{"formula": "Sc6Zn5Ge", "sg": "Cmmm, #65", "xc": "r²SCAN", "elastic constant (C44) [GPa]": 69.8, "elastic constant (C55) [GPa]": 77.0, "elastic constant (C66) [GPa]": 25.0}
{"formula": "Cu8Al2Si", "sg": "C2/m, #12", "xc": "r²SCAN", "elastic constant (C46) [GPa]": 8.3}